crystal, symmetry, case, functional, mean atomic volume [Å3/atom]
Ge5Te3, "R-3m, No. 166", -, r²SCAN+rVV10, 27.2
Sn2SrSe5, "Pccn, No. 56", -, r2SCAN, 28.2
NbRh2NaO6, "R-3, No. 148", ISPIN = 1, r2SCAN, 11.6
ScZn3N3, "Pnma, No. 62", -, r2SCAN, 11.7